Simulation summary

Co3AlGa2 (P-3m1) was studied in r²SCAN, where its crystallographic density D_x equals 8.333 g/cc, its average nearest-neighbor distance ⟨d_NN⟩ equals 2.446 angstrom, its lattice constant a equals 4.009 angstrom, its lattice parameter c equals 4.914 angstrom, its average distance from Al to its 8 nearest neighbors equals 2.458 angstrom and its average distance from Ga to its 8 nearest neighbors equals 2.455 angstrom.
TiTaGe (titanium tantalum germanide) (I4/mmm, no. 139) was studied in WC, where its electronic density of states near the Fermi level (within about 0.2 eV) equals 0.573 states/eV per atom.
Within LDA, intermetallic Pd2InAl (P63/mmc, no. 194) is found to have a cell volume per atom of 16.2 Å3/atom.
LuAgF4 (P4/mmm) was studied in WC, where its lowest optical phonon frequency at Γ (imaginary shown as negative) equals 81.45 cm^-1.
Within PET-OMat-S (machine-learned potential), CHf2Sn MAX phase (remark: without LO-TO splitting) is found to have a maximum zone-center phonon frequency (no LO-TO splitting) of 581 cm^-1.
Within RPA@r2SCAN, RbKH2 (R3m) is found to have a formation energy from the elements of -0.26 eV atom⁻¹.
Zn3CoN (zinc cobalt nitride) (P4/mmm, no. 123) (uniaxial strain ε = +1% along [001]) was studied in LAK, where its calculated band gap E_g equals 0.00 eV.
Within PET-OMAD-S (machine-learned potential), intermetallic IrRhAgGa (F-43m, no. 216) (remark: without LO-TO splitting) is found to have a maximum zone-center phonon frequency (no LO-TO splitting) of 226 cm^-1.
Within GGA-PBEsol, NbNiPt (C2/c) is found to have a cell volume per atom of 14.2 Å3/atom.
SSe3Sn4 (R-3m, no. 166) (uniaxial strain ε = -3.6% along [1-100]) was studied in vdW-DF-C09, where its cell volume per atom equals 26.3 Å3/atom.
Within LDA, NbTi2C2 (niobium titanium carbide) (R-3m, no. 166) is found to have an electronic density of states near the Fermi level (within about 0.2 eV) of 0.729 states/eV per atom.
Within mBEEF, intermetallic Co2RuAl3 (P4/mmm, no. 123) is found to have an electronic density of states near the Fermi level (within about 0.2 eV) of 0.311 states/eV per atom.